First-principles data

Calculations on an ordered monolayer of the alkyne C8H6 (R-C≡CH → RCC* + ½ H2, R = phenyl) on bare Pt(111) with BEEF-vdW on rev-vdW-DF2 geometries (remark: not checked against measurements; a small difference, which magnifies errors; at one density or more, includes a rearrangement of the surface) yield a differential reaction energy per molecule from 4.28 to 5.00 molecules/nm² (negative = favorable) of -1.4 eV.
With rev-vdW-DF2, we obtain for an ordered monolayer of the phosphonic acid C11H25O4P (R-PO(OH)2 → RPO3H* + H*, R = 11-hydroxyundecyl, H* on a surface anion) on adsorbate-free rutile-type TiO<sub>2</sub>(110) (remark: not checked against measurements; sensitive to the slab's thickness; a small difference, which magnifies errors; at one density or more, protons moved, so the layer isn't quite the equation's product) a differential reaction energy per molecule from 2.61 to 3.49 molecules/nm² (negative = favorable) of -3.0 eV.
Calculations on an ordered monolayer of the carboxylic acid C5H10O2 (R-COOH → RCOO* + H*, R = butyl, H* on a surface anion) on bare (1-102)-oriented α-Al<sub>2</sub>O<sub>3</sub> substrate with BEEF-vdW on rev-vdW-DF2 geometries (remark: not checked against measurements; a small difference, which magnifies errors) yield a differential reaction energy per molecule from 2.74 to 4.11 molecules/nm² (negative = favorable) of -3.1 eV.
With optB88-vdW on rev-vdW-DF2 geometries, we obtain for an ordered monolayer of the carboxylic acid C13H26O2 (R-COOH → RCOO* + H*, R = dodecyl, H* on a surface anion) on bare tetragonal SrTiO3(001), SrO-ended (remark: not checked against measurements; a small difference, which magnifies errors; at one density or more, includes a rearrangement of the surface) a differential reaction energy per molecule from 3.30 to 4.95 molecules/nm² (negative = favorable) of -3.0 eV.
Calculations on an ordered monolayer of the carboxylic acid C7H6O2 (R-COOH → RCOO* + ½ H2, R = phenyl) on bare Re(0001) with r2SCAN+rVV10 on rev-vdW-DF2 geometries (remark: not checked against measurements; a small difference, which magnifies errors; at one density or more, a ring has leant over, and binds through its carbons) yield a differential reaction energy per molecule from 3.81 to 4.36 molecules/nm² (negative = favorable) of -1.0 eV and a differential reaction energy per molecule from 4.36 to 5.08 molecules/nm² (negative = favorable) of -1.9 eV.
With r2SCAN+rVV10 on rev-vdW-DF2 geometries, we obtain for an ordered monolayer of the carboxylic acid C3H6O2 (R-COOH → RCOO* + ½ H2, R = ethyl) on clean rhodium (111) surface (remark: not checked against measurements; a small difference, which magnifies errors) a differential reaction energy per molecule from 4.02 to 4.60 molecules/nm² (negative = favorable) of -1.4 eV and a differential reaction energy per molecule from 4.60 to 5.36 molecules/nm² (negative = favorable) of -1.2 eV.
Calculations on an ordered monolayer of the carboxylic acid C19H38O2 (R-COOH → RCOO* + H*, R = octadecyl, H* on a surface anion) on pristine (010) surface of β-Ga<sub>2</sub>O<sub>3</sub> with r2SCAN+rVV10 on rev-vdW-DF2 geometries (remark: not checked against measurements; the uncoated surface has a lower, rebuilt form; a small difference, which magnifies errors) yield a differential reaction energy per molecule from 1.46 to 2.91 molecules/nm² (negative = favorable) of -3.7 eV and a differential reaction energy per molecule from 2.91 to 4.37 molecules/nm² (negative = favorable) of -3.6 eV.
With r2SCAN+rVV10 on rev-vdW-DF2 geometries, we obtain for an ordered monolayer of the carboxylic acid C13H10O2 (R-COOH → RCOO* + H*, R = biphenyl-4-yl, H* on a surface anion) on bare monoclinic ZrO2(-111) (remark: not checked against measurements; a small difference, which magnifies errors) a differential reaction energy per molecule from 2.25 to 4.51 molecules/nm² (negative = favorable) of -2.4 eV.
Calculations on an ordered monolayer of the amine C18H39N (R-NH2 → RNH2*, R = octadecyl) on bare rutile SnO2(110) with rev-vdW-DF2 (remark: not checked against measurements; sensitive to the slab's thickness; a small difference, which magnifies errors; at one density or more, not every molecule is bonded to the surface) yield a differential reaction energy per molecule from 3.11 to 4.66 molecules/nm² (negative = favorable) of -1.7 eV.
Calculations on an ordered monolayer of the phosphonic acid C12H27O3P (R-PO(OH)2 → RPO3H* + ½ H2, R = dodecyl) on clean aluminum (111) surface with rev-vdW-DF2 (remark: not checked against measurements; a thicker slab binds a little more weakly; a small difference, which magnifies errors) yield a differential reaction energy per molecule from 3.63 to 4.15 molecules/nm² (negative = favorable) of -3.1 eV and a differential reaction energy per molecule from 4.15 to 4.84 molecules/nm² (negative = favorable) of -3.0 eV.
Calculations on an ordered monolayer of the alcohol C8H18O (R-OH → RO* + ½ H2, R = octyl) on bare Mo(110) with rev-vdW-DF2 (remark: not checked against measurements; a small difference, which magnifies errors) yield a differential reaction energy per molecule from 3.58 to 4.09 molecules/nm² (negative = favorable) of -2.1 eV and a differential reaction energy per molecule from 4.09 to 4.77 molecules/nm² (negative = favorable) of -1.9 eV.
With BEEF-vdW on rev-vdW-DF2 geometries, we obtain for an ordered monolayer of the thiol C8H18S (R-SH → RS* + ½ H2, R = octyl) on bare Ru(10-10) (remark: not checked against measurements; a small difference, which magnifies errors) a differential reaction energy per molecule from 3.49 to 4.36 molecules/nm² (negative = favorable) of -2.6 eV.